Calculated properties

## amorphous SiO$_2$ with 4.1 OH/nm², reaction O-H* + Si2H6 → O-SiH3* + SiH4 (first ligand exchange), slab model with a 1.45 nm² lateral cell
HSE06-D3(BJ)//r2SCAN+rVV10 results
remark: r2SCAN+rVV10 missed its lab check on barriers; one patch of a glass that a learned potential made
activation energy from the adsorbed state: 1.92 eV
apparent barrier referenced to separated reactants: 1.25 eV
energy barrier of the reverse surface reaction, from adsorbed products: 2.68 eV
max(E$_j$ − E$_i$) over all states i and later states j of the reaction path, including the desorbed state: 1.92 eV